DFT results

At the DFT (r2SCAN) level, nickel digermanide (NiGe$_2$) (space group No. 58) shows a closest Ni–Ge contact distance of 2.39 Å.
At the r2SCAN+rVV10 level, Rh4InBi12 (space group Im-3) shows a closest Rh–Bi contact distance of 2.71 Å and a closest In–Bi contact distance of 3.59 Å.
According to DFT (r2SCAN), Li3Rh2PuS6 (space group C2/m) has a closest Rh–S contact distance of 2.42 Å, a closest Li–S contact distance of 2.46 Å and a closest Pu–S contact distance of 2.71 Å.
According to DFT (r2SCAN), ordered TiGe$_{0.5}$Si$_{1.5}$ (space group No. 20) has a nearest-neighbour Si–Si distance of 2.51 Å, a closest Ti–Si contact distance of 2.56 Å and a closest Ti–Ge contact distance of 2.57 Å.